Simulation summary

With r2SCAN meta-GGA, we obtain for tetragonal LiZn2GeO4 in #121 an energy of formation of -1.62 eV per atom.